Calculated properties

[HSE06 ΔSCF on r2SCAN+rVV10 geometries] bare Si0.5Ge0.5(100), with buckled dimers (p(2×2)), C atom (bonded to 3 H and N; one of 8 alike) of intact adsorbed Hf(NMe2)4, coverage 0.82 per nm² (remark: its lab check passed, but had no case like this; one random arrangement of the alloy; a bond of the surface opens): C 1s binding energy (referenced to the vacuum level of the adsorbate-free surface, calibrated to one measured line) = 290.85 eV
[transition-state theory with Eckart tunneling on ωB97M-V//ωB97X-D3(BJ)] SiBr₄ + GeH₃ → SiBr₃ + GeH₃Br (abstraction, gas phase): log10 of the per-collision reaction probability at 100 °C in the high-pressure limit = -10.6, log10 of the per-collision reaction probability at 200 °C in the high-pressure limit = -9.2, log10 of the per-collision reaction probability at 300 °C in the high-pressure limit = -8.2, log10 of the per-collision reaction probability at 400 °C in the high-pressure limit = -7.6
[RPBE//r2SCAN+rVV10] Au(100) + 5.9 S/nm² (adsorbed on the bare surface), reaction H2S(g) → S(surface) + H2(g), 1.34 nm² cell (remark: r2SCAN+rVV10 missed its lab check; a rebuilt layer, which a real surface needn't reach): mean ΔE_rxn from zero up to this coverage = -0.03 eV
[r2SCAN+rVV10//rev-vdW-DF2] elementary step MoF* → Mo* + F* on the Si-terminated Mo₃Si(110) surface bearing 5.9 pre-adsorbed F per nm², 1.35 nm² cell (remark: the same calculation in rev-vdW-DF2 missed its lab check on clean surfaces' barriers; the barrier may be too high, as the path starts above the reactants' lowest state; the layer rearranges into a higher form than its reference, and a lower one may exist): ΔE_TS relative to the clean surface (gas-phase reference for both) = 0.56 eV
[r2SCAN+rVV10] (101)-oriented alpha-cristobalite SiO₂ with 4.9 Q3 Si-OH surface sites per nm², band of the antisymmetric deformation of CH3 bonded to Si (6 modes per cell) at the reacting site before the step O-SiMe3* + Sn(NMe2)4 → O-Sn(NMe2)3* + SiMe3(NMe2) (earlier: SiMe3(NMe2) binds at O-H and loses NMe2 as HNMe2), 1.6 nm² cell (remark: not checked against measurements): surface-normal component of the infrared intensity per cell = 9.5 km/mol
[ωB97X-D3(BJ)] gas-phase formation of BBr₂SiCl₃ and HBr from BBr₃ and SiHCl₃ by silylation: interatomic distance R(B-Si) of the newly created bond in the first product = 2.00 Å, Mayer bond order between the newly bonded B and Si atoms in the first product = 0.91, net atomic charge of B in the first product by Hirshfeld partitioning = 0.01 e, r_H–Br (new bond in product 2) = 1.42 Å, Mayer bond index for the H-Br bond formed in the second product = 0.99
[RPBE-D3//r2SCAN+rVV10] RuCp2 adsorbed on GaN(10-10), with one OH on each top Ga and one H on each top N, coverage 1.01 per nm², intact (remark: not checked against measurements): adsorption energy (negative if bound) = -0.56 eV
[HSE06 hybrid DFT] hexagonal BN, N on the B site (N_B), net spin 0 μB at charge +2 and 1 μB at charge +1: (+1/+2) double donor level above the valence band = 0.23 eV, (+1/+2) double donor level below the conduction band = 5.32 eV
[RPBE at r2SCAN's lattice] ferroelectric orthorhombic HfO₂, Zr at the Hf position next to N at the O position (Zr_Hf–N_O), charge +1, at a 3-fold site of O, C1 symmetry, local vibrational mode: the only one (remark: its lab check passed, but had no case like this; the structure may be metastable in r2SCAN; may lie within the host's longitudinal optical band): harmonic wavenumber ν̃ = 786 1/cm
[r2SCAN on HSE06 geometries] cubic C (No. 227), substitutional Be next to substitutional As (Be_C–As_C), charge 0, spin 1/2, about C3v symmetry, nucleus: C with 3 C at 1.52 Å and 1 As at 1.80 Å, 1.8 Å from the atom with the most spin, mean of 3 alike (remark: in a test radical the isotropic part was over 25% off the all-electron value): ¹³C Fermi contact term a = 8.27 MHz, dipolar part of the ¹³C hyperfine interaction, (A∥ − A_iso)/2 = 2.86 MHz
[r2SCAN ΔSCF on r2SCAN+rVV10 geometries] bare AlN(101̄0) surface, C atom (in C8H24N4Ta; bonded to 3 H and N; C-N 1.46 Å; one of 2 alike) of reacted Ta(NMe2)5 (split into C8H24N4Ta (on Al and N) and C2H6N (on Al)), coverage 0.59 per nm² (remark: not checked against measurements; other products may be lower): ΔE_b C 1s relative to C bonded to 3 H and N in PDMAT vapor = 1.45 eV, initial-state part of the C 1s shift (relative to C bonded to 3 H and N in gaseous Ta(NMe2)5) = 2.36 eV, final-state (screening) part of the C 1s shift (relative to C bonded to 3 H and N in gaseous Ta(NMe2)5) = -0.91 eV
[HISS] oxygen vacancy in amorphous gallium–tin–zinc oxide (Ga:Sn:Zn atomic ratio 1:2:4), mean over sites (remark: a learned potential made the glass; leaves out levels buried in the valence band, so may be too shallow; some of its traps are shallow in r2SCAN, and may ionise in a larger cell): occupied defect-state KS energy minus CBM energy, charge 0 = -1.84 eV